Simulation summary

Formula; System; Theory; Remark; ΔEel for the reaction [eV]; Free energy change of the reaction at 200 °C, 1 bar of each gas [eV]; Free energy change of the reaction at 300 °C, 1 bar of each gas [eV]; Free energy change of the reaction at 400 °C, 1 bar of each gas [eV]
reaction Ru(PhEt)(chd)(g) → Ru(s) + PhEt(g) + C6H6(g) + H2(g); PhEt: ethylbenzene, chd: 1,3-cyclohexadiene; r2SCAN+rVV10//rev-vdW-DF2; this method missed its lab check, putting depositions too far uphill; -0.83; -2.51; -2.81; -3.11
the reaction Ir(acac)(CO)2(g) + 6 O2(g) → Ir(s) + 7 CO2(g) + 3/2 H2(g) + 2 H2O(g); acac: acetylacetonate; RPBE//rev-vdW-DF2; this method missed its lab check, putting depositions too far uphill; -24.57; -26.62; -27.02; -27.41
reaction MoO2(acac)2(g) + 11 H2O2(g) → Mo(s) + 10 CO(g) + 18 H2O(g); acac: acetylacetonate; optB88-vdW//rev-vdW-DF2; this method missed its lab check, putting depositions too far uphill; -20.66; -33.13; -35.52; -37.86
the reaction Rh(C2H4)2(acac)(g) + 23/4 O2(g) → Rh(s) + 2 C2H4(g) + 5 CO2(g) + 7/2 H2O(g); acac: acetylacetonate; r2SCAN+rVV10//rev-vdW-DF2; this method missed its lab check, putting depositions too far uphill; -22.86; -25.37; -25.89; -26.40